Simulation summary

Au8Cd3 [C2/m] by optB86b-vdW => N(E) within ~0.4 eV of EF 0.287 states/eV per atom
monoclinic Hf3SSe3Te2 [Cm], -0.8% (100) biaxial strain by HSE06+D3(BJ) => calculated VBM–CBM gap 0.36 eV
orthorhombic BeCdZnSe3 [Imm2] by PBEsol => volume 22.2 Å³/atom
V2GaB [P63/mmc] by PBEsol => elastic stiffness c33 293.7 GPa, elastic stiffness c44 147.1 GPa, VRH Poisson's ratio 0.235, longitudinal sound velocity vl (polycrystalline) 7.134 km/s, vt (polycrystal) 4.198 km/s, ΘD (elastic) 602.5 K
tetragonal SrMnSb [P4/nmm], at a pressure of 4.5 GPa by LDA => volume 23.0 Å³/atom
stillwellite-type PbBPO5, +1.2% (10-10) biaxial strain by PBEsol => strong-absorption onset (α = 10 μm⁻¹) 4.826 eV, R at 589 nm 11.15 %, real part of the complex refractive index at 589 nm 2.002, Im(ñ) at 589 nm 0.000, real part of the complex refractive index at 193 nm 2.603, Im(ñ) at 193 nm 1.022
BaTa2As2O11 [R-3m] by PBEsol => G_Hill 45.14 GPa, aggregate Young's modulus Y (VRH) 114.4 GPa, elastic stiffness c11 185.7 GPa, elastic stiffness c12 79.77 GPa, elastic stiffness c13 39.38 GPa
Ga2AlAs2P [Imm2] by PBEsol => hole conductivity effective mass (directional harmonic mean) 0.190 mₑ, G_Hill 44.42 GPa, aggregate Young's modulus Y (VRH) 111.3 GPa, VRH Poisson's ratio 0.254, hardness (Vickers, empirical estimate) 6.707 GPa